Calculated properties

| compound | system | functional | remark | reaction barrier measured from the adsorbed initial state [eV] | barrier height relative to the separated reactants [eV] | reverse activation energy [eV] |
|---|---|---|---|---|---|---|
| noncrystalline SiO2 surface with 4.1 OH per 100 Å² | etch step (*O)2SiF2 + CH2F2(g) → (*O)SiF3 + *OCH2F (CH2F2 breaking the Si-O back bond; once the site has reacted with 1 HF), at the Si that starts bonded to F at 1.57, F at 1.58, O at 1.60 and O at 1.61 Å, whose 1.61 Å bond breaks, 1.45 nm² cell | HSE06-D3(BJ)//r2SCAN+rVV10 | r2SCAN+rVV10 missed its lab check on barriers; one patch of a glass that a learned potential made; one site of one small amorphous model; the surface is metastable, as it has a lower form | 2.58 | 2.13 | 2.48 |